Q: What does DFT (r2SCAN) give for CoAg (P-6m2, no. 187)?
A: The N(E) within ~0.2 eV of EF is 0.461 states/eV per atom, the average Fermi velocity is 5.844 10⁵ m/s, the near-EF spin polarization is -45.60 % and the highest spin magnetic moment among all atomic sites is 1.983 μ_B.

Q: What does DFT (r2SCAN) give for NiCo₂Fe₃ (P-3m1, no. 164)?
A: The N(E) within ~0.2 eV of EF is 1.132 states/eV per atom, the near-EF spin polarization is -75.83 % and the highest spin magnetic moment among all atomic sites is 3.005 μ_B.

Q: What does WC give for LiNiSi2 (Cmcm)?
A: The N(E) within ~0.2 eV of EF is 0.397 states/eV per atom.

Task: estimate the DFT (LDA) result for MoBiF (P-6m2).
Answer: N(E) within ~0.2 eV of EF 0.812 states/eV per atom, near-EF spin polarization 50.18 % and highest spin magnetic moment among all atomic sites 1.335 μ_B

Task: estimate the PBE+D3(BJ) result for WHfSe2Te2 (P-6m2).
Answer: N(E) within ~0.2 eV of EF 0.579 states/eV per atom

Task: estimate the DFT (LDA) result for CdSbSnI (Pmmn) (at 1.5 GPa).
Answer: N(E) within ~0.2 eV of EF 0.371 states/eV per atom

Task: estimate the DFT (LDA) result for hcp Re (at a pressure of 15 GPa).
Answer: N(E) within ~0.2 eV of EF 0.803 states/eV per atom and average Fermi velocity 5.996 10⁵ m/s

Task: estimate the optB88-vdW result for CuAsF₄ (Cmmm, no. 65) (at a pressure of 8 GPa) (remark: doubtful).
Answer: N(E) within ~0.2 eV of EF 0.499 states/eV per atom and near-EF spin polarization -60.45 %

Q: What does DFT (LDA) give for SnRu₂SrO₆ (P4/mmm, no. 123) (at a pressure of 8 GPa) (remark: doubtful: the k-mesh, or the interpolation on it, may be too coarse)?
A: The N(E) within ~0.2 eV of EF is 0.875 states/eV per atom.

Q: What does AM05 give for MnP-type CrP ((100) biaxial strain, ε = -3%)?
A: The N(E) within ~0.2 eV of EF is 0.807 states/eV per atom.

Task: estimate the WC result for AlCuNiRu (P4mm, no. 99) (uniaxial [001] strain of -1%).
Answer: N(E) within ~0.2 eV of EF 0.995 states/eV per atom, average Fermi velocity 2.582 10⁵ m/s, strain energy per atom 0.568 meV/atom and uniaxial stress (+ tensile, − compressive) -1.371 GPa

Measurements on Ni (Fm-3m) find a shear modulus of 80 GPa, a Young's modulus of 210 GPa (298 K) and a C11 of 247 GPa (fcc).
Q: What does DFT (PBEsol) give for face-centered cubic Ni?
A: The N(E) within ~0.2 eV of EF is 1.609 states/eV per atom, the average Fermi velocity is 2.960 10⁵ m/s, the near-EF spin polarization is -79.13 %, the GH is 109.9 GPa, the E_VRH is 284.0 GPa and the c11 is 317.5 GPa.